| compound | system | theory | remark | intrinsic activation energy of the surface step, from the adsorbed reactant [eV] |
|---|---|---|---|---|
| reaction Ru(hfac)(CO)* → Ru(hfac)* + CO* on Ru(0001) | hfac: hexafluoroacetylacetonate | r2SCAN+rVV10//rev-vdW-DF2 | the same calculation in rev-vdW-DF2 missed its lab check | 0.21 |